Calculated properties

| formula | symmetry | case | method | result |
|---|---|---|---|---|
| Li2Ba3Fe4As6 | Fmmm | wavelength: 5000, thickness: 10 | r2SCAN, for the best-conducting or the mean polarisation | photon energy at which the interband ε_2 reaches 1 for the best-conducting or the mean polarization 0.44 eV |
| ScIrS3 (scandium iridium sulfide) | No. 62 | (111) facet | r2SCAN meta-GGA | surface energy per unit area 0.8 J/m2 |